Simulation summary

In3AlP2As2 (No. 156), [1-100] axis strained uniaxially by -4.5% | PBEsol (remark: doubtful: the gap is so narrow that the bands may be crossed or inverted) | calculated smallest direct gap 0.137 eV